Computed values

[HSE06] substitutional P on the Se site in a freestanding puckered SnSe monolayer: most stable charge with Fermi level in mid gap = -1 e, highest stable charge = 1 e, lowest stable charge = -1 e
[rev-vdW-DF2] Ta(CH3)I4* → TaI4* + CH3* on Al-terminated Al3Ta(110): Ta-C distance in the transition state (breaking bond) = 3.29 Å, magnitude of the transition state's imaginary frequency (rigid slab) = 43 cm-1, net Bader charge on the adsorbate in the transition state = -2.07 e, zero-point correction to the forward barrier = -0.02 eV
[LAK on r2SCAN geometries] a-InGaZnO4, Zn atom (bonded to 4 O; 3.40 Å from the defect) at an O vacancy holding one H (charge -1; as H on metal; the missing O was bonded to 2 In, 1 Ga and 1 Zn; nearest metals In at 2.1 Å, Ga at 2.1 Å, Zn at 2.2 Å, In at 2.3 Å and Zn at 3.3 Å) (remark: such values missed their lab check; a learned potential made the glass; it may ionize in a larger cell; metals trap two of the electrons, and in HSE06 such forms are almost never as stable as charge +1): quadrupole coupling C_Q of ⁶⁷Zn = -17.8 MHz
[r2SCAN + a Boltzmann size-effect model] Ca2MgPd2 [Immm], (100) top surface, current in that plane and perpendicular to [010], single crystal with fully diffuse surfaces (remark: not checked against measurements; its bulk resistivity comes from a calculation that missed its lab check): thin-film resistivity at 295 K (5 nm thick) = 17.2 μΩ cm, thin-film resistivity at 295 K (10 nm thick) = 13.3 μΩ cm, thin-film resistivity at 295 K (20 nm thick) = 11.1 μΩ cm
[PBEsol] wurtzite GaN with Sc on 33.3% of the cation sites, stress-free, one quasi-random Ga32Sc16N48 cell (remark: not checked against measurements): static permittivity perpendicular to c (at fixed strain) = 11.26, static permittivity along c (at fixed strain) = 13.89
[HSE06+rVV10 on r2SCAN+rVV10 geometries] single Rh atom on free-standing ML 1H-WS2 with a pair of nearest-neighbour vacant S columns (remark: not checked against measurements): barrier to pass through the sheet from where it lands = 2.26 eV
[r2SCAN ΔSCF on r2SCAN+rVV10 geometries] (-111)-oriented monoclinic HfO2 after surface hydroxylation (2.3 × 10¹⁴ terminal and 2.3 × 10¹⁴ bridging OH groups/cm²), surface O atom (bonded to O and 3 Hf; 1.3 Å below the adsorbate-free surface's top heavy atom) beside reacted XeF2 (split into Xe (on Hf) and 2 × F (on Hf)), adsorbate coverage of 0.76 per nm² (remark: its lab check passed, but had no case like this; other products may be lower): initial-state part of the O 1s shift (relative to the substrate's own line) = 2.45 eV
[r2SCAN+rVV10] wurtzite AlN with 8.33% Be on the cation sublattice and 8.33% O on the anion sublattice, zero external stress, random alloy modelled by one Al44Be4N44O4 SQS (remark: this method missed its lab check): electromechanical coupling kt² = 7.8 %
[ωB97M-V without VV10//ωB97X-D3(BJ)] gaseous IrCp(chd), name: (1,3-cyclohexadiene)(cyclopentadienyl)iridium: dipole moment = 1.06 D
[r2SCAN] β-Ga2O3 (C2/m) with Hf on 4.17% of the Ga sites (1.6×10²¹ cm⁻³), periodic array of neutral dopants, site beside 6 O, at the undoped r2SCAN lattice, site symmetry m, no spin-orbit coupling (remark: not checked against measurements): number of free electrons per dopant = 1
[r2SCAN] molybdenum interstitial in amorphous TiB2, relaxation started from the biggest holes in the network, averaged over sites (remark: this method missed its lab check; a learned potential made the glass; the glass settled further at some sites; single hops understate the barrier to diffusion): barrier of the easiest single hop = 2.56 eV, solution energy at the easiest hop's saddle (against bulk Mo) = 1.90 eV
[r2SCAN] an O dangling bond (backed by one Si) near the interface of SiO2 on Si(111) (model 2), 0.7 Å into the amorphous SiO2 from interface 2 (remark: one site in one model; shallow levels aren't counted): stable charge with the Fermi level at the VBM of Si = 0.00 e, stable charge with the Fermi level at the CBM of Si = -1 e